Computed values

Compound, Symmetry, Case, Method, Remark, Surface energy per unit area [J m⁻²]
monoclinic InY3Se5(001) surface, P2_1/m, -, r²SCAN+rVV10, -, 0.1
gamma-MoC(30-31) surface, P-6m2, -, DFT (r2SCAN), -, 3.5
monoclinic Tl2Ge2O7(001) surface, C2/m, -, DFT (r2SCAN), -, 0.7
tetragonal Sn2AgTe3(001) surface, P4/mmm, -, DFT (r2SCAN), -, 0.2
orthorhombic GaCrB(010) surface, Cmcm, -, DFT (r2SCAN), -, 1.1
rhombohedral Sc4SeS2(10-17) surface, R-3m, -, DFT (r2SCAN), -, 0.7
triclinic CaBaH4(010) surface, P-1, -, DFT (r2SCAN), -, 0.4
triclinic Hg10GdLiSe4S8(1-10) surface, P1, -, r²SCAN+rVV10, -, 0.4
rhombohedral InF3(11-20) surface, R-3c, -, DFT (r2SCAN), -, 0.8
triclinic La3PbSb4Se4S8(101) surface, P1, -, r²SCAN+rVV10, -, 0.4
SrLaScHfO6, Pc, (010) surface, DFT (r2SCAN), -, 1.3
hexagonal Ga2O3(20-21) surface, P6_1, -, DFT (r2SCAN), may be polar, 1.2
rhombohedral PaDyO4(01-12) surface, R-3m, -, DFT (r2SCAN), -, 0.9
hexagonal KXe34F(11-22) surface, P-6m2, -, r²SCAN+rVV10, -, 0.0
HfZrTa2N6, Amm2, (100) surface, DFT (r2SCAN), -, 1.5
hexagonal Pd2RhCa3Sr3(11-20) surface, P-62m, -, r²SCAN+rVV10, -, 0.7
orthorhombic RuSiAsP(100) surface, Pnma, -, DFT (PBEsol), -, 1.5
rhombohedral Cd6HgTe7(14-50) surface, R3, -, r²SCAN+rVV10, -, 0.4
CoPt, P4/nmm, (100) surface, DFT (r2SCAN), -, 2.1
D022 Pd3Ta(114) surface, I4/mmm, -, DFT (r2SCAN), -, 2.3
rhombohedral Sn3GeTe4(10-11) surface, R3m, -, r²SCAN+rVV10, -, 0.3
cubic V2Cd2O7(331) surface, Fd-3m, -, r²SCAN+U, perhaps lowered by a distortion, 0.9
GeTe, P213, (210) surface, DFT (r2SCAN), -, 0.2
tetragonal Ir7Ta(102) surface, P4/mmm, -, DFT (r2SCAN), -, 3.5